{"formula": "alpha-Al2O3", "case": "gallium–yttrium complex (GaAl–YAl), charge +1, spin 1/2, about C1 symmetry, nucleus: O with 3 Al at 1.87 to 2.00 Å, with the most spin", "xc": "PBEsol on HSE06 geometries", "isotropic ¹⁷O hyperfine constant A_iso [MHz]": -21.7, "¹⁷O dipolar hyperfine coupling T (A∥ = a_iso + 2T) [MHz]": -77.0, "¹⁷O quadrupole coupling constant [MHz]": -7.28, "N↑ − N↓ in the atom's Voronoi cell [electrons]": 0.487}
{"formula": "m-ZrO2", "case": "fluorine–hafnium complex (FO–HfZr), charge 0, spin 1/2, on the O site with 3 Zr at a mean 2.09 Å, about C1 symmetry, nucleus: O with 4 Zr at 2.16 to 2.26 Å, 4.0 Å from the atom with the most spin", "xc": "PBEsol on HSE06 geometries", "isotropic ¹⁷O hyperfine constant A_iso [MHz]": 0.29, "¹⁷O dipolar hyperfine coupling T (A∥ = a_iso + 2T) [MHz]": -2.45, "¹⁷O quadrupole coupling constant [MHz]": -0.54, "N↑ − N↓ in the atom's Voronoi cell [electrons]": 0.027}
{"formula": "monoclinic HfO2", "case": "lutetium–lutetium complex (LuHf–LuHf), charge -1, spin 1/2, about C1 symmetry, nucleus: O with 2 Hf at 2.00 to 2.09 Å and 1 Lu at 2.16 Å, 2.81 Å from the atom with the most spin", "xc": "HSE06 hybrid DFT", "remark": "this charge is never the stable one", "isotropic ¹⁷O hyperfine constant A_iso [MHz]": -5.38, "¹⁷O dipolar hyperfine coupling T (A∥ = a_iso + 2T) [MHz]": -4.75, "¹⁷O quadrupole coupling constant [MHz]": 1.03, "quadrupolar asymmetry parameter η_Q": 0.19, "N↑ − N↓ in the atom's Voronoi cell [electrons]": 0.026, "net s-electron spin within the atom's projector augmented-wave sphere [electrons]": 0.001}
{"formula": "ZrHfO4", "sg": "No. 7", "case": "titanium–hydrogen complex (Ti_Hf–H_i), polar orthorhombic phase, Hf and Zr in alternate (001) planes, charge 0, spin 1/2, about C1 symmetry, nucleus: O with 1 H at 0.97 Å, 1 Ti at 2.15 Å, 1 Hf at 2.26 Å and 1 Zr at 2.33 Å, 2.15 Å from the atom with the most spin", "xc": "r2SCAN on HSE06 geometries", "remark": "in a test radical the isotropic part was over 25% off the all-electron value", "isotropic ¹⁷O hyperfine constant A_iso [MHz]": 0.95, "¹⁷O dipolar hyperfine coupling T (A∥ = a_iso + 2T) [MHz]": -1.19}
{"formula": "beta-Ga2O3", "sg": "C2/m", "case": "F on O's site next to Li on Ga's site, charge +2, spin 3/2, on the Ga site with 4 O at a mean 1.84 Å and the O site with 4 Ga at a mean 2.01 Å, about Cs symmetry, nucleus: O with 1 Li at 1.88 Å and 2 Ga at 2.02 Å, with the most spin", "xc": "r2SCAN on HSE06 geometries", "remark": "the ground state is unsure; in a test radical the isotropic part was over 25% off the all-electron value", "isotropic ¹⁷O hyperfine constant A_iso [MHz]": -33.9, "¹⁷O dipolar hyperfine coupling T (A∥ = a_iso + 2T) [MHz]": -42.2}
{"formula": "cubic Y2O3", "sg": "Ia-3", "case": "Al on Y's site next to a vacancy of O, charge +1, spin 1/2, on the Y site with 6 O at a mean 2.28 Å, about C1 symmetry, nucleus: O with 1 Al at 1.87 Å and 3 Y at 2.37 to 2.53 Å, 2.37 Å from the atom with the most spin", "xc": "r2SCAN on HSE06 geometries", "remark": "in a test radical the isotropic part was over 25% off the all-electron value", "isotropic ¹⁷O hyperfine constant A_iso [MHz]": -15.7, "¹⁷O dipolar hyperfine coupling T (A∥ = a_iso + 2T) [MHz]": -2.49}